compound & system & method & remark & result \\
\hline
gas-phase reaction GeH3F → GeH2 + HF & - & ωB97M(2)//PBE0-D3(BJ) & not checked against measurements & 298 K reaction enthalpy 204.9 kJ/mol \\
the gas-phase reaction CoCp2 + Si(NH2)4 → Co(NHSi(NH2)3)Cp + CpH & second reactant: a molecular model of an amino group; surface modeled: silicon nitride & r2SCAN-D4//ωB97X-D3(BJ) & not checked against measurements; the new group bends back onto the metal, which a surface may not allow; a ground state's spin is unsure & ΔH$_{r}$(T = 298 K) 120.1 kJ/mol \\
gas-phase reaction Si(NMe2)3(NEt2) → SiH(NMe2)3 + EtN=CHMe & - & ωB97M-V//PBE0-D3(BJ) & not checked against measurements & 298 K reaction enthalpy 146.9 kJ/mol; Δ$_{r}$G (298 K, 1 bar) 86 kJ/mol; Δ$_{r}$G (500 K, 1 bar) 43 kJ/mol; Δ$_{r}$G (700 K, 1 bar) 1 kJ/mol \\
gas-phase reaction CoCl2(tmeda) + H2O → CoCl(OH)(tmeda) + HCl & tmeda: tetramethylethylenediamine & CCSD(T)//PBE0-D3(BJ) & not checked against measurements & 298 K reaction enthalpy 94.7 kJ/mol \\
gas-phase reaction GaH2(NHtBu) → GaH2(NH2) + Me2C=CH2 & - & ωB97M(2)//PBE0-D3(BJ) & not checked against measurements & 298 K reaction enthalpy 64.9 kJ/mol \\
the gas-phase reaction Hf(N(CH3)2)3Cp + SiH3NHSiH3 → Hf(N(SiH3)2)(N(CH3)2)2Cp + HN(CH3)2 & second reactant: a molecular model of an imide bridge; surface modeled: silicon nitride & ωB97M-V//ωB97X-D3(BJ) & not checked against measurements & ΔH$_{r}$(T = 298 K) -38.9 kJ/mol; reaction Gibbs energy Δ$_{r}$G at 100 °C and 1 bar -27.4 kJ/mol; reaction Gibbs energy Δ$_{r}$G at 200 °C and 1 bar -25.0 kJ/mol; reaction Gibbs energy Δ$_{r}$G at 300 °C and 1 bar -22.6 kJ/mol; reaction Gibbs energy Δ$_{r}$G at 400 °C and 1 bar -20.3 kJ/mol \\
gas-phase oxidative addition CuCp + Si2H6 → Cu(SiH3)2Cp & - & PW6B95-D3(BJ)//ωB97X-D3(BJ) & the same calculation in ωB97M-V missed its lab check on transition metals' reaction enthalpies; the bond is only partly broken in the product & ΔH$_{r}$(T = 298 K) -113.5 kJ/mol \\
gas-phase reaction HF → F + H & - & rev-vdW-DF2//PBE0-D3(BJ) & not checked against measurements & ΔH$_{r}$(T = 298 K) 587.1 kJ/mol \\